Relaxed structures from a DFT study of TiSi2 (Fddd); C54 structure, axes b < a < c, in compression along [100]

They can include metastable forms, forms that only their symmetry keeps from distorting, and reference structures, such as a clean host or a free molecule. Many lattices were held, and may come from another functional.

The crystal (TiSi2), relaxed in r2SCAN with its compressive strain held at 0.8% and its other strains free:
{"group": "Fddd", "origin": 2, "cell": {"a": 4.784, "b": 8.169, "c": 8.517}, "sites": [["Si", "16f", 0.125, 0.2877, 0.125], ["Ti", "8b", 0.125, 0.125, 0.625]]}

The crystal (TiSi2), relaxed in r2SCAN with its compressive strain held at 2% and its other strains free:
{"group": "Fddd", "origin": 2, "cell": {"a": 4.788, "b": 8.07, "c": 8.519}, "sites": [["Si", "16f", 0.125, 0.2878, 0.125], ["Ti", "8b", 0.125, 0.125, 0.625]]}

The crystal (TiSi2), relaxed in r2SCAN with its compressive strain held at 4% and its other strains free:
{"group": "Fddd", "origin": 2, "cell": {"a": 4.794, "b": 7.905, "c": 8.531}, "sites": [["Si", "16f", 0.125, 0.2879, 0.125], ["Ti", "8b", 0.125, 0.125, 0.625]]}

The crystal (TiSi2), relaxed in r2SCAN with its compressive strain held at 6% and its other strains free:
{"group": "Fddd", "origin": 2, "cell": {"a": 4.799, "b": 7.74, "c": 8.546}, "sites": [["Si", "16f", 0.125, 0.2878, 0.125], ["Ti", "8b", 0.125, 0.125, 0.625]]}

The crystal (TiSi2), relaxed in r2SCAN with its compressive strain held at 8% and its other strains free:
{"group": "Fddd", "origin": 2, "cell": {"a": 4.806, "b": 7.576, "c": 8.556}, "sites": [["Si", "16f", 0.125, 0.2877, 0.125], ["Ti", "8b", 0.125, 0.125, 0.625]]}

The crystal (TiSi2), relaxed in r2SCAN with its compressive strain held at 10% and its other strains free:
{"group": "Fddd", "origin": 2, "cell": {"a": 4.814, "b": 7.411, "c": 8.589}, "sites": [["Si", "16f", 0.125, 0.2873, 0.125], ["Ti", "8b", 0.125, 0.125, 0.625]]}

The crystal (TiSi2), relaxed in r2SCAN with its compressive strain held at 12% and its other strains free:
{"group": "Fddd", "origin": 2, "cell": {"a": 4.824, "b": 7.246, "c": 8.627}, "sites": [["Si", "16f", 0.125, 0.2875, 0.125], ["Ti", "8b", 0.125, 0.125, 0.625]]}

The crystal (TiSi2), relaxed in r2SCAN with its compressive strain held at 14% and its other strains free:
{"group": "Fddd", "origin": 2, "cell": {"a": 4.844, "b": 7.082, "c": 8.674}, "sites": [["Si", "16f", 0.125, 0.2877, 0.125], ["Ti", "8b", 0.125, 0.125, 0.625]]}

The crystal (TiSi2), relaxed in r2SCAN with its compressive strain held at 16% and its other strains free:
{"group": "Fddd", "origin": 2, "cell": {"a": 4.887, "b": 6.917, "c": 9.489}, "sites": [["Si", "16f", 0.125, 0.2846, 0.125], ["Ti", "8b", 0.125, 0.125, 0.625]]}

The crystal (TiSi2), relaxed in r2SCAN with its compressive strain held at 15.5% and its other strains free:
{"group": "Fddd", "origin": 2, "cell": {"a": 4.869, "b": 6.958, "c": 9.287}, "sites": [["Si", "16f", 0.125, 0.2849, 0.125], ["Ti", "8b", 0.125, 0.125, 0.625]]}

The crystal (TiSi2), relaxed in r2SCAN with its compressive strain held at 15.25% and its other strains free:
{"group": "Fddd", "origin": 2, "cell": {"a": 4.864, "b": 6.979, "c": 8.788}, "sites": [["Si", "16f", 0.125, 0.2867, 0.125], ["Ti", "8b", 0.125, 0.125, 0.625]]}

The crystal (TiSi2), relaxed in r2SCAN with its compressive strain held at 15% and its other strains free:
{"group": "Fddd", "origin": 2, "cell": {"a": 4.859, "b": 6.999, "c": 8.768}, "sites": [["Si", "16f", 0.125, 0.2868, 0.125], ["Ti", "8b", 0.125, 0.125, 0.625]]}

The crystal (TiSi2), relaxed in r2SCAN with its compressive strain held at 14.8% and its other strains free:
{"group": "Fddd", "origin": 2, "cell": {"a": 4.856, "b": 7.016, "c": 8.737}, "sites": [["Si", "16f", 0.125, 0.2869, 0.125], ["Ti", "8b", 0.125, 0.125, 0.625]]}

The crystal (TiSi2), relaxed in PBEsol with its compressive strain held at 0.8% and its other strains free:
{"group": "Fddd", "origin": 2, "cell": {"a": 4.767, "b": 8.119, "c": 8.502}, "sites": [["Si", "16f", 0.125, 0.2888, 0.125], ["Ti", "8b", 0.125, 0.125, 0.625]]}

The crystal (TiSi2), relaxed in PBEsol with its compressive strain held at 2% and its other strains free:
{"group": "Fddd", "origin": 2, "cell": {"a": 4.773, "b": 8.021, "c": 8.505}, "sites": [["Si", "16f", 0.125, 0.2889, 0.125], ["Ti", "8b", 0.125, 0.125, 0.625]]}

The crystal (TiSi2), relaxed in PBEsol with its compressive strain held at 4% and its other strains free:
{"group": "Fddd", "origin": 2, "cell": {"a": 4.782, "b": 7.857, "c": 8.511}, "sites": [["Si", "16f", 0.125, 0.2888, 0.125], ["Ti", "8b", 0.125, 0.125, 0.625]]}

The crystal (TiSi2), relaxed in PBEsol with its compressive strain held at 6% and its other strains free:
{"group": "Fddd", "origin": 2, "cell": {"a": 4.79, "b": 7.694, "c": 8.523}, "sites": [["Si", "16f", 0.125, 0.2887, 0.125], ["Ti", "8b", 0.125, 0.125, 0.625]]}

The crystal (TiSi2), relaxed in PBEsol with its compressive strain held at 8% and its other strains free:
{"group": "Fddd", "origin": 2, "cell": {"a": 4.798, "b": 7.53, "c": 8.547}, "sites": [["Si", "16f", 0.125, 0.2884, 0.125], ["Ti", "8b", 0.125, 0.125, 0.625]]}

The crystal (TiSi2), relaxed in PBEsol with its compressive strain held at 10% and its other strains free:
{"group": "Fddd", "origin": 2, "cell": {"a": 4.806, "b": 7.366, "c": 8.58}, "sites": [["Si", "16f", 0.125, 0.288, 0.125], ["Ti", "8b", 0.125, 0.125, 0.625]]}

The crystal (TiSi2), relaxed in PBEsol with its compressive strain held at 12% and its other strains free:
{"group": "Fddd", "origin": 2, "cell": {"a": 4.821, "b": 7.203, "c": 8.617}, "sites": [["Si", "16f", 0.125, 0.2878, 0.125], ["Ti", "8b", 0.125, 0.125, 0.625]]}

The crystal (TiSi2), relaxed in PBEsol with its compressive strain held at 16% and its other strains free:
{"group": "Fddd", "origin": 2, "cell": {"a": 4.87, "b": 6.875, "c": 9.45}, "sites": [["Si", "16f", 0.125, 0.2852, 0.125], ["Ti", "8b", 0.125, 0.125, 0.625]]}

The crystal (TiSi2), relaxed in PBEsol with its compressive strain held at 15% and its other strains free:
{"group": "Fddd", "origin": 2, "cell": {"a": 4.848, "b": 6.957, "c": 9.094}, "sites": [["Si", "16f", 0.125, 0.2854, 0.125], ["Ti", "8b", 0.125, 0.125, 0.625]]}

The crystal (TiSi2), relaxed in PBEsol with its compressive strain held at 14.75% and its other strains free:
{"group": "Fddd", "origin": 2, "cell": {"a": 4.857, "b": 6.978, "c": 8.758}, "sites": [["Si", "16f", 0.125, 0.287, 0.125], ["Ti", "8b", 0.125, 0.125, 0.625]]}

The crystal (TiSi2), relaxed in PBEsol with its compressive strain held at 14.5% and its other strains free:
{"group": "Fddd", "origin": 2, "cell": {"a": 4.851, "b": 6.998, "c": 8.747}, "sites": [["Si", "16f", 0.125, 0.2872, 0.125], ["Ti", "8b", 0.125, 0.125, 0.625]]}

The crystal (TiSi2), relaxed in PBEsol with its compressive strain held at 14.75% and its other strains free:
{"group": "Fddd", "origin": 2, "cell": {"a": 4.849, "b": 6.978, "c": 8.891}, "sites": [["Si", "16f", 0.125, 0.2863, 0.125], ["Ti", "8b", 0.125, 0.125, 0.625]]}

The crystal (TiSi2), relaxed in PBEsol with its compressive strain held at 14% and its other strains free:
{"group": "Fddd", "origin": 2, "cell": {"a": 4.844, "b": 7.039, "c": 8.69}, "sites": [["Si", "16f", 0.125, 0.2875, 0.125], ["Ti", "8b", 0.125, 0.125, 0.625]]}

The crystal (TiSi2), relaxed in RPBE with its compressive strain held at 0.8% and its other strains free:
{"group": "Fddd", "origin": 2, "cell": {"a": 4.837, "b": 8.251, "c": 8.604}, "sites": [["Si", "16f", 0.125, 0.2877, 0.125], ["Ti", "8b", 0.125, 0.125, 0.625]]}

The crystal (TiSi2), relaxed in RPBE with its compressive strain held at 2% and its other strains free:
{"group": "Fddd", "origin": 2, "cell": {"a": 4.842, "b": 8.152, "c": 8.607}, "sites": [["Si", "16f", 0.125, 0.2878, 0.125], ["Ti", "8b", 0.125, 0.125, 0.625]]}

The crystal (TiSi2), relaxed in RPBE with its compressive strain held at 4% and its other strains free:
{"group": "Fddd", "origin": 2, "cell": {"a": 4.85, "b": 7.985, "c": 8.617}, "sites": [["Si", "16f", 0.125, 0.2878, 0.125], ["Ti", "8b", 0.125, 0.125, 0.625]]}

The crystal (TiSi2), relaxed in RPBE with its compressive strain held at 6% and its other strains free:
{"group": "Fddd", "origin": 2, "cell": {"a": 4.858, "b": 7.819, "c": 8.627}, "sites": [["Si", "16f", 0.125, 0.2879, 0.125], ["Ti", "8b", 0.125, 0.125, 0.625]]}

The crystal (TiSi2), relaxed in RPBE with its compressive strain held at 8% and its other strains free:
{"group": "Fddd", "origin": 2, "cell": {"a": 4.866, "b": 7.653, "c": 8.648}, "sites": [["Si", "16f", 0.125, 0.2876, 0.125], ["Ti", "8b", 0.125, 0.125, 0.625]]}

The crystal (TiSi2), relaxed in RPBE with its compressive strain held at 10% and its other strains free:
{"group": "Fddd", "origin": 2, "cell": {"a": 4.873, "b": 7.486, "c": 8.687}, "sites": [["Si", "16f", 0.125, 0.2872, 0.125], ["Ti", "8b", 0.125, 0.125, 0.625]]}

The crystal (TiSi2), relaxed in RPBE with its compressive strain held at 12% and its other strains free:
{"group": "Fddd", "origin": 2, "cell": {"a": 4.886, "b": 7.32, "c": 8.732}, "sites": [["Si", "16f", 0.125, 0.2871, 0.125], ["Ti", "8b", 0.125, 0.125, 0.625]]}

The crystal (TiSi2), relaxed in RPBE with its compressive strain held at 14% and its other strains free:
{"group": "Fddd", "origin": 2, "cell": {"a": 4.909, "b": 7.153, "c": 8.791}, "sites": [["Si", "16f", 0.125, 0.2871, 0.125], ["Ti", "8b", 0.125, 0.125, 0.625]]}

The crystal (TiSi2), relaxed in RPBE with its compressive strain held at 16% and its other strains free:
{"group": "Fddd", "origin": 2, "cell": {"a": 4.95, "b": 6.987, "c": 9.562}, "sites": [["Si", "16f", 0.125, 0.2847, 0.125], ["Ti", "8b", 0.125, 0.125, 0.625]]}

The crystal (TiSi2), relaxed in RPBE with its compressive strain held at 15% and its other strains free:
{"group": "Fddd", "origin": 2, "cell": {"a": 4.923, "b": 7.07, "c": 9.01}, "sites": [["Si", "16f", 0.125, 0.2858, 0.125], ["Ti", "8b", 0.125, 0.125, 0.625]]}

The crystal (TiSi2), relaxed in RPBE with its compressive strain held at 14.5% and its other strains free:
{"group": "Fddd", "origin": 2, "cell": {"a": 4.916, "b": 7.112, "c": 8.847}, "sites": [["Si", "16f", 0.125, 0.2867, 0.125], ["Ti", "8b", 0.125, 0.125, 0.625]]}

The crystal (TiSi2), relaxed in RPBE with its compressive strain held at 14.75% and its other strains free:
{"group": "Fddd", "origin": 2, "cell": {"a": 4.918, "b": 7.091, "c": 8.904}, "sites": [["Si", "16f", 0.125, 0.2863, 0.125], ["Ti", "8b", 0.125, 0.125, 0.625]]}
